Simulation summary

Q: What does HISS give for Cr2O3 in Immm (magnetic configuration: parallel)?
A: The magnetization M is 1.2 Bohr magnetons per atom.

Task: estimate the HISS result for AlMnNb in P6_3/mmc (keeping the NbMnGa lattice).
Answer: magnetization M 0.9 Bohr magnetons per atom

Q: What does r²SCAN give for Ni2Pd3 in C2/c (FM)?
A: The magnetization M is 0.5 Bohr magnetons per atom.

Task: estimate the HSE result for Pt5Co2Sn in I4/mmm.
Answer: magnetization M 0.6 Bohr magnetons per atom

Q: What does AM05 give for PdNi2Al in P4/mmm?
A: The magnetization M is 0.2 Bohr magnetons per atom.

Q: What does TM give for Co6Ti2B in Fm-3m?
A: The magnetization M is 0.3 Bohr magnetons per atom.

Task: estimate the HISS result for Fe3Co4Sn2 in P-3m1.
Answer: magnetization M 1.8 Bohr magnetons per atom

Q: What does GGA-PBEsol give for LaNiO3 in P4/mbm?
A: The magnetization M is 0.1 Bohr magnetons per atom.

Task: estimate the DFT-LDA result for CoUSb in F-43m (remark: doubtful: the cell isn't fully relaxed).
Answer: magnetization M 0.6 Bohr magnetons per atom

Task: estimate the rVV10 result for AmNTe in P4/nmm.
Answer: magnetization M 1.6 Bohr magnetons per atom

Q: What does r²SCAN give for CoCaSr2S6 in P2_1/c (FM)?
A: The magnetization M is 0.1 Bohr magnetons per atom.

Q: What does SCAN+rVV10 give for GdBaO6I in P312?
A: The magnetization M is 0.8 Bohr magnetons per atom.

Q: What does HSE give for NpPd2Ge2 in I4/mmm?
A: The magnetization M is 0.9 Bohr magnetons per atom.

Task: estimate the DFT-LDA result for VMgO3 in Cmcm.
Answer: magnetization M 0.2 Bohr magnetons per atom

Q: What does GGA-PBEsol give for Ga2Co5Fe in I4/mmm?
A: The magnetization M is 1.1 Bohr magnetons per atom.

Q: What does LDA (VWN) give for pyrite-type MnTe2?
A: The magnetization M is 1.4 Bohr magnetons per atom.

Task: estimate the LDA+U result for ReLi4Cs2O6 in P-3m1 (keeping the Cs2Li4UO6 lattice).
Answer: magnetization M 0.1 Bohr magnetons per atom

Task: estimate the r²SCAN result for Pd7Fe in I4/mmm.
Answer: magnetization M 0.8 Bohr magnetons per atom

Q: What does DFT-LDA give for CrHfF6 in I4/mmm?
A: The magnetization M is 0.5 Bohr magnetons per atom.

Q: What does GGA-PBEsol give for Fe3Ta2Hf in P4/mmm (keeping the NbTa2Fe3 lattice)?
A: The magnetization M is 0.3 Bohr magnetons per atom.

Q: What does r²SCAN give for CuNa2F4 in P2_1/c (biaxially strained by +1.2% in the (010) plane)?
A: The magnetization M is 0.1 Bohr magnetons per atom.

Task: estimate the M06-SX result for TiBrI2 in Ama2 (uniaxially strained by +2% along [010]).
Answer: magnetization M 0.2 Bohr magnetons per atom

Q: What does r²SCAN give for Ni2Pd3Co4 in C2/m?
A: The magnetization M is 1.1 Bohr magnetons per atom.

Task: estimate the GGA-PBEsol result for FeLaSrBaO6 in F-43m (remark: not the ground state).
Answer: magnetization M 0.3 Bohr magnetons per atom

Task: estimate the HSE result for MnFePtCo in Imm2 (-3.6% uniaxial strain along [100], other dimensions held) (remark: doubtful: it relaxed to a cell whose proportions differ from the given one's by over 8%).
Answer: magnetization M 0.0 Bohr magnetons per atom

Q: What does HSE give for Al2Fe5Si in Fmmm?
A: The magnetization M is 0.0 Bohr magnetons per atom.

Q: What does GGA-PBEsol give for Ni3Co3Mo4 in P3m1?
A: The magnetization M is 0.5 Bohr magnetons per atom.

Task: estimate the r²SCAN result for PdCoSrO6 in P-31m (+2% uniaxial deformation along [0001], cell otherwise fixed) (remark: doubtful: a missing or small moment may come from starting with too little spin, or none).
Answer: magnetization M 0.2 Bohr magnetons per atom

Q: What does GGA-PBEsol give for Fe4IrPdGe2 in P-4m2?
A: The magnetization M is 1.2 Bohr magnetons per atom.

Task: estimate the TM result for SnCo4 in R-3m.
Answer: magnetization M 1.3 Bohr magnetons per atom

Task: estimate the DFT-LDA result for AgOsTaO6 in P312.
Answer: magnetization M 0.1 Bohr magnetons per atom

Q: What does PBEsol+SOC give for FeO in P6_3/mmc (magnetic configuration: parallel)?
A: The magnetization M is 2.0 Bohr magnetons per atom.